Formula & Symmetry & Case & measured & Method & Remark & Surface energy [J/m²] \\
\hline
niobium subcarbide(100) surface & Pnma, no. 62 & 10.9 Å thick film & - & PET-MAD-S 1.6 (machine-learned potential) & - & 3.2 \\
titanium aluminide(010) surface & C2/m, no. 12 & 7.3 Å thick film & - & PBEsol & - & 2.0 \\
GaInAsSb(11-20) surface & R3m, no. 160 & 4.4 Å thick film & - & PBE & - & 0.3 \\
PdHfO₃(11-20) surface & R-3, no. 148 & 11.0 Å thick film & - & PET-OMat-S (machine-learned potential) & doubtful: the cells may differ in a second way, such as a distortion that only some of them made, so their differences needn't come from the stated change & 0.1 \\
RbCuBr3 & Pbcn & (010) surface, 6.1 Å film & - & LDA & not the ground state; doubtful: it includes the strain energy of another functional's geometry & 0.2 \\
GdScSi₂(010) surface & Amm2, no. 38 & 12.5 Å thick film & - & PBE & - & 1.6 \\
α-cristobalite germanium oxide(001) surface & - & 9.0 Å thick film & - & SevenNet-0 (machine-learned potential) & - & 1.4 \\
rock-salt erbium phosphide(001) surface & - & 5.6 Å thick film & - & PBEsol & not the ground state & 0.7 \\
Na3As-type sodium antimonide(0001) surface & - & 4.7 Å thick film & - & PBEsol & - & 0.3 \\
calcium metavanadate(110) surface & C2/m, no. 12 & 3.5 Å thick film & - & PET-MAD-S 1.6 (machine-learned potential) & - & 0.5 \\
Ga₃Al₂AsSb₄(010) surface & Cm, no. 8 & 6.4 Å thick film & - & PBEsol & - & 0.6 \\
GdAgS2 & R3m & (11-20) surface, 6.6 Å film & - & PBE & - & 0.4 \\
InAlN₂(100) surface & Pmn2₁, no. 31 & 9.9 Å thick film & - & PET-MAD-S 1.6 (machine-learned potential) & - & 1.6 \\
B2 ScAl & Pm-3m & (110) surface, 21.3 Å film & - & WC & doubtful: it includes the strain energy of another functional's geometry & 1.4 \\
TiNbGe₄(110) surface & F222, no. 22 & 8.7 Å thick film & - & PET-MAD-S 1.6 (machine-learned potential) & - & 1.9 \\
SrCaPBr(110) surface & P4/mmm, no. 123 & 9.2 Å thick film & - & PBEsol+D3(BJ) & doubtful: it includes the strain energy of another functional's geometry & 0.6 \\
ruthenium metal(10-10) surface & - & 11.8 Å thick film & - & PET-OMat-S (machine-learned potential) & - & 2.8 \\
CoNiGeSi(010) surface & Pmc2₁, no. 26 & 11.5 Å thick film & - & LDA & - & 2.5 \\
MnFeTe2 & P-3m1 & (10-10) surface, 10.8 Å film & - & SevenNet-l3i5 (machine-learned potential) & - & 0.3 \\
Sc₂InGaO₆(10-10) surface & P-3m1, no. 164 & 5.8 Å thick film & - & PBEsol & - & 1.0 \\
face-centered cubic cobalt(001) surface & - & 7.0 Å thick film & Co (Fm-3m): mean surface energy 1.95 J/m² (solid at melting point) & revPBE & doubtful: it includes the strain energy of another functional's geometry & 2.7 \\
CuAl2-type Ta₂Ni(101) surface & - & 3.8 Å thick film & - & PBE & doubtful: it includes the strain energy of another functional's geometry & 2.9 \\
MgCd2Te3 & P3m1 & (11-20) surface, 9.3 Å film & - & MACE-MPA-0 (machine-learned potential) & - & 0.2 \\
MnP-type PdGe & Pnma & (010) surface, 3.5 Å film & - & PBEsol & - & 1.2 \\